| compound | space group | case | functional | E_vac − E_CBM [eV] |
|---|---|---|---|---|
| (010) SiGe₂N₄ surface | P2₁/m, No. 11 | 7.6 Å film | PBEsol | 5.00 |